First-principles data

crystal & symmetry & system & theory & remark & result \\
\hline
KOsOBr4 & - & Sr substituting for K in a sheet, 1 in 4 & DFT-HSE06 & doubtful: the cells may be in different spin or electronic states, so their differences needn't come from the stated change & net spin moment of the cell 0.000 μB \\
V7W2Mo2 & C2/m & (100) surface, 10.8 Å film & DFT-r2SCAN & - & mean distance to the nearest neighbour 2.509 Å; distance between the film's outermost nuclei 10.16 Å; shortest distance between two atoms 2.321 Å \\
(010)-oriented Au2 La3 Si4 surface & C2/m, No. 12 & d_slab = 8.5 Å & DFT-HSE06 & doubtful: it includes the strain energy of another functional's geometry & surface energy 1.20 J/m² \\
(11-20)-oriented Ga3 N1 P1 Sb1 surface & P3m1, No. 156 & d_slab = 7.5 Å & DFT-r2SCAN & - & theoretical smallest direct gap 0.642 eV \\
Cu7 Pt5 & C2/m, No. 12 & neutral Cu on the Pt site (site 3 of 3), platinum-rich, 36 atoms/cell & MACE-MPA-0 (machine-learned potential) & - & formation energy 0.32 eV \\
Al1 Cu1 Pt2 & P4/mmm, No. 123 & substitutional Hg on the Al site, 1 out of 8 & r²SCAN+rVV10 & - & substitution energy 2.59 eV \\
(010)-oriented Cu5 Sb1 surface & C2/m, No. 12 & d_slab = 7.5 Å & DFT-r2SCAN & - & theoretical band gap 0.00 eV \\
Cu2 Hf1 Se3 & P21/m, No. 11 & - & HISS+SOC & - & theoretical smallest direct gap 1.415 eV \\
Zr4Ag & I4/m & - & DFT-PBEsol & - & volume 20.9 Å³ per atom \\
Al1 Ni2 O4 & I41/amd, No. 141 & neutral B interstitial defect, 28 atoms per supercell & DFT-r2SCAN & - & density of states within about 0.4 eV of the Fermi level 0.298 states/eV per atom; spin polarisation near the Fermi level 27.81 %; net spin moment of the cell 15.01 μB; largest spin moment on one atom 1.641 μB \\
(11-20)-oriented Ag1 Mg1 Pd1 Sr1 surface & R3m, No. 160 & d_slab = 4.6 Å & DFT-HSE06 & - & density of states within about 0.2 eV of the Fermi level 0.341 states/eV per atom \\
K5 Li3 O4 & P-43m, No. 215 & - & LAK & doubtful: it includes the strain energy of another functional's geometry & energy of mixing from Li2O and K2O in the Fm-3m structure 344.4 meV/atom \\
Ba2 In1 Mg6 & C2/m, No. 12 & substitutional La on the Ba site, 1 out of 8 & rev-vdW-DF2 & - & density of states within about 0.4 eV of the Fermi level 0.663 states/eV per atom \\
Cu4 Se7 Si2 Te1 Zn2 & P1, No. 1 & dopants close together & DFT-HSE06 & doubtful: the cells may differ in a second way, such as a distortion that only some of them made, so their differences needn't come from the stated change & theoretical widest gap near the Fermi level 1.518 eV; theoretical gap between filled and empty levels 1.518 eV \\
(11-20)-oriented C2 In1 Si1 Zr4 surface & P-6m2, No. 187 & d_slab = 5.0 Å & DFT-r2SCAN & - & surface energy 2.04 J/m² \\
Ba1 La2 O6 Ru1 & R-3, No. 148 & substitutional Hf on the La site, 1 out of 8 & DFT-HSE06 & - & net spin moment of the cell 7 μB \\
Nb5Cr4Al & P4/mmm & - & OFR2 & - & density of states within about 0.4 eV of the Fermi level 0.915 states/eV per atom \\
Al5 Ni1 & I4/mcm, No. 140 & neutral Al on the Ni site, 48 atoms per supercell & TPSS & - & density of states within about 0.4 eV of the Fermi level 0.300 states/eV per atom \\
Ba1 S6 Sn1 Sr4 & C2/m, No. 12 & - & DFT-PBEsol & - & energy of mixing from Ba5SnS6 and Sr5SnS6 in the C2/m structure 6.744 meV/atom \\
Ca1 Cs4 F5 & I4/m, No. 87 & - & DFT-HSE06 & - & theoretical band gap 0.00 eV \\
(11-20)-oriented Cu1 F6 Li1 Na1 surface & P312, No. 149 & d_slab = 7.5 Å & DFT-HSE06 & - & theoretical band gap 0.62 eV \\
(010)-oriented As1 Ni1 Sc2 surface & Amm2, No. 38 & d_slab = 3.7 Å & DFT-HSE06 & - & density of states within about 0.2 eV of the Fermi level 0.711 states/eV per atom \\
As4 S4 Si3 Sn1 & P1, No. 1 & - & r²SCAN+D3(BJ) & - & hole mass (harmonic mean over directions) 1.827 m_e \\
Pt4S4SeTe3 & Cm & As substituting for S (site 1 of 3), 1 in 12 & vdW-DF3-opt1 & doubtful: it includes the strain energy of another functional's geometry & substitution energy 0.16 eV \\